Computed values

| Formula | Space group | Case | Theory | Remark | Result |
|---|---|---|---|---|---|
| Cr₄HfW | F4̄3m | copper substituting for chromium (Cu_Cr), 1 of 16 replaced | BLYP | doubtful: it includes the strain energy of another functional's geometry | substitutional energy 0.62 eV |
| CaRu2Ga3 | Cmcm | (110) surface, 6.0 Å film | r2SCAN | - | workfunction 3.84 eV |
| half-Heusler AsHfRh | - | - | PBEsol | - | GH 61.22 GPa; aggregate Young's modulus Y (VRH) 163.9 GPa; single-crystal elastic constant C11 230.5 GPa; single-crystal elastic constant C12 138.6 GPa; single-crystal elastic constant C44 74.16 GPa; Voigt-Reuss-Hill Poisson ratio ν_VRH 0.339 |
| SSe₃Y₄ | Pm3̄m | - | r2SCAN | - | average DOS within approximately ±0.4 eV of the Fermi level 0.487 states/eV per atom |
| Mn₂Ni₉Pt (0001) | P3̄m1 | slab thickness = 18.4 Å | PBEsol | - | γ_surf 2.35 J m-2 |
| Mg2YSi2 | P4/mmm | neutral Y vacancy, 30-atom cell | r2SCAN | - | average outward breathing displacement of the defect's nearest neighbours 0.004 Å; largest displacement of a host atom 0.067 Å |
| CrZn₆ | I4/mmm | gold substituting for zinc (Au_Zn) (site 1 of 2), 1 of 24 replaced | r2SCAN | - | lattice parameter a 5.343 Å; cell parameter along the c axis 7.582 Å; doped-site bond distance d_avg, averaged over the 10 nearest neighbours 2.698 Å; volume change per atom 1.252 % |
| Cu₂Ti (101̄0) | P6₃/mmc | slab thickness = 12.5 Å | HSE12 | - | net magnetization 0.67 Bohr magnetons per atom |
| Sn3Si5CGe7 | Cm | neutral Ge vacancy (site 1 of 7), 48-atom cell | TM | - | average DOS within approximately ±0.4 eV of the Fermi level 0.158 states/eV per atom |
| Al₂Se₆Zn₃ | R3 | indium substituting for zinc (In_Zn), 16.7% In substitution | r2SCAN | - | computed maximum gap around the Fermi energy 1.504 eV; computed E_LUMO − E_HOMO 0.000 eV |
| AlSc₄Zn₃ | R3̄m | - | PBEsol | - | volume 18.2 A^3/atom |
| FeGa₅Ru₄ (1 0 1) | P4/mmm | slab thickness = 11.7 Å | LDA | - | average DOS within approximately ±0.2 eV of the Fermi level 0.854 states/eV per atom; spin polarization near the Fermi level -7.78 %; maximum spin magnetic moment on a single atom 1.972 μB |